MACE-MPA-0 (machine-learned potential) run on CaCu2Si2 in I4/mmm, (100) surface, 6.1 Å film finished: E_surf = 1.1 J m-2
PBE0@PBE run on 4H-PbI₂, two-dimensional structure, 3 layers finished: E_vac − E_VBM = 7.1 eV
r2SCAN run on CuGaSSe in #9, (010) facet, 11.7 Å film finished: CBM depth below vacuum = 4.1 eV
r2SCAN run on Si3C in C2/m, B substituting for C, 25% B finished: density of states within about 0.4 eV of the Fermi energy = 0.101 states/eV per atom
WC run on LiAlO₂ (lithium aluminum oxide) in #92, point defect Sn_Al, 1 in 8 (remark: doubtful: it includes the strain energy of another functional's geometry) finished: ΔE_sub = 5.9 eV
SevenNet-0 (machine-learned potential) run on Sc₄AlN₅ (scandium aluminum nitride) in #139 finished: volume per atom = 11 Å³ per atom
PBEsol run on CdZnSeTe in #156, (11-20) facet, 6.4 Å film finished: E_vac − E_VBM = 5.6 eV
EAM (force field) run on NiCu₆ intermetallic in #12 finished: bulk modulus B = 146 GPa
PBE run on w-InN finished: enthalpy of formation = 0.1 eV/atom; vs measured: formation enthalpy = -4.8 kcal/mol (298 K)
PBEsol run on h-WO₃ in #191, (11-20) facet, 8.6 Å film finished: avg. NN distance rNN = 1.910 Å, extent of the slab's atomic coordinates along the surface normal = 6.902 Å, shortest interatomic distance = 1.845 Å
PBEsol run on beta-Si₃N₄, point defect V_Si×, 42-atom cell finished: average outward displacement of the defect's nearest neighbors = 0.093 Å, max. displacement of host atoms = 0.177 Å
LDA run on CuPt-type Ga₂AsSb, point defect Sn_Sb, 25% Sn finished: density of states within about 0.4 eV of the Fermi energy = 0.162 states/eV per atom
r2SCAN run on wurtzite InAs in P63mc, (10-10) surface, 11.2 Å film finished: avg. NN distance rNN = 2.611 Å, extent of the slab's atomic coordinates along the surface normal = 9.319 Å, shortest interatomic distance = 2.553 Å
PBE run on CaZnPI in R3m finished: unit-cell parameter a = 4.097 Å, unit-cell edge length c = 24.03 Å
BLYP run on PdNiGeSi in #31, (100) facet, 3.4 Å film finished: E_vac − EF = 4.2 eV
PBE run on β-Mn₂V₂O₇ in #12 finished: net spin moment = 0.9 μ_B/atom